DFT results

crystal & space group & theory & remark & highest phonon wavenumber at q = 0 (without LO–TO splitting) [cm⁻¹] \\
\hline
Sr$_{2}$RuZnO$_{6}$ & I4/m, #87 & GGA-PBEsol & without LO-TO splitting & 738 \\
LaIr$_{2}$In$_{9}$ & P6/mmm, #191 & MACE-MPA-0 (machine-learned potential) & without LO-TO splitting & 223 \\
Mg$_{7}$Se$_{6}$Te & R3m, #160 & SevenNet-l3i5 (machine-learned potential) & without LO-TO splitting & 304 \\
Hf$_{2}$AuNiCu$_{2}$In$_{2}$ & P$\bar{4}$m2, #115 & GGA-PBEsol & without LO-TO splitting & 191 \\